First-principles data

We ran HSE06 on r2SCAN geometries on an O atom (bonded to 2 In and 3 Zn at 2.08 to 2.33 Å) in amorphous InGaZnO4 (cooled at 270 K/ps) (defect-free, quenched sample 4) (remark: such values missed their lab check; a learned potential made the glass) and found that its ¹⁷O C_Q is 2.36 MHz.
We ran LAK on r2SCAN geometries on an O atom (bonded to 3 Ga; 3.16 Å from the defect) at an O vacancy holding two H (charge +2; as one H on metal and a hydroxyl; the missing O was bonded to 4 Ga; nearest metals Ga at 1.8 Å, Ga at 2.1 Å, Ga at 2.2 Å, Ga at 2.4 Å and Ga at 3.3 Å) in amorphous Ga2O3 (remark: such values missed their lab check; a learned potential made the glass) and found that its ¹⁷O C_Q is 5.41 MHz.
We ran r2SCAN on an O atom (bonded to 3 In and 1 Ga; 2.90 Å from the defect) at an O vacancy holding one H (charge +1; as H on metal; the missing O was bonded to 4 In; nearest metals In at 2.0 Å, In at 2.3 Å, In at 2.5 Å, In at 2.7 Å and In at 3.6 Å) in amorphous In-Ga-Zn-O (In:Ga:Zn = 2:1:1) (remark: such values missed their lab check; a learned potential made the glass) and found that its ¹⁷O C_Q is 2.55 MHz and its EFG asymmetry parameter η is 0.70.
We ran HSE06 on r2SCAN geometries on an O atom (bonded to 4 Zn; 3.00 Å from the defect) (the higher in coupling of 2 such) at interstitial H (charge -1; as a hydroxyl; nearest metals Zn at 2.3 Å, Zn at 2.3 Å, In at 2.5 Å, Zn at 2.6 Å and Zn at 2.6 Å) in a-InZnO (In:Zn = 1:5) (remark: such values missed their lab check; a learned potential made the glass; it may ionize in a larger cell; metals trap two of the electrons, and in HSE06 such forms are almost never as stable as charge +1; includes a lasting rearrangement of the glass) and found that its ¹⁷O C_Q is 2.66 MHz.
When an O atom (neighbours Ga at 1.82 Å (which has 4 O), In at 2.13 Å (5 O), In at 2.17 Å (6 O); 2.49 Å from the defect) at interstitial H (charge -1; as H on metal; nearest metals Ga at 1.7 Å, In at 1.9 Å, Zn at 2.2 Å, Ga at 3.0 Å and In at 3.4 Å) in amorphous In-Ga-Zn-O (In:Ga:Zn = 3:1:2) is calculated with HSE06 on r2SCAN geometries (remark: such values missed their lab check; a learned potential made the glass; the structure isn't a minimum in HSE06; usually not the lowest form at this charge; the sign means little, as η is near 1), the ¹⁷O C_Q is 4.43 MHz and the EFG asymmetry parameter η is 0.98.
We ran r2SCAN on an O atom (bonded to 2 In and 2 Zn; 2.87 Å from the defect) at an O vacancy holding one H (charge -1; as H on metal; the missing O was bonded to 2 In and 1 Zn; nearest metals In at 1.9 Å, Zn at 2.1 Å, In at 2.2 Å, In at 3.2 Å and Zn at 3.6 Å) in a-InZnO (In:Zn = 1:1) (remark: such values missed their lab check; a learned potential made the glass; the structure isn't a minimum in HSE06; it may ionize in a larger cell; metals trap two of the electrons, and in HSE06 such forms are almost never as stable as charge +1) and found that its ¹⁷O C_Q is 1.37 MHz and its EFG asymmetry parameter η is 0.82.
When an O atom (bonded to 2 In and 2 Zn at 2.01 to 2.12 Å) in amorphous In-Ga-Zn oxide (In:Ga:Zn = 5:1:6) (defect-free, quenched sample 4) is calculated with r2SCAN (remark: such values missed their lab check; a learned potential made the glass; the sign means little, as η is near 1), the ¹⁷O C_Q is 1.17 MHz and the EFG asymmetry parameter η is 0.95.